Calculated properties

* (111) face of silicon with one hydrogen atom chemisorbed on every outermost atom, reaction Si-H* + SiCl4 → Si-SiCl3* + HCl (ligand exchange on a hydrogen-ended surface), in-plane supercell area of 1.15 nm²: transition-state theory on HSE06-D3(BJ)//r2SCAN+rVV10 with a CCSD(T) cluster correction (remark: not checked against measurements) log_10 k(300 °C) for barrier crossing by the adsorbed reactant (k in s⁻¹) -12.5, log_10 k(400 °C) for barrier crossing by the adsorbed reactant (k in s⁻¹) -8.7
* bare Co(0001), reaction Ru(EtCp)(NC4H4) → C11H12NRu* + H* (by C-H scission; Ru(EtCp)(NC4H4) = (ethylcyclopentadienyl)(pyrrolyl)ruthenium), 0.84 nm² cell, gas at 10 Pa: transition-state theory on optB88-vdW//r2SCAN+rVV10 (remark: r2SCAN+rVV10 missed its lab check on sticking probabilities; a higher saddle may lie on the way; crowded by its periodic images; the adsorbed molecule has a nearly broken bond; with estimated vibrations) Ea(from adsorbed state, 250 °C) in the Arrhenius rate law 1.36 eV, log k (base 10, k in s⁻¹) for the surface reaction from the adsorbed state at 250 °C 0.7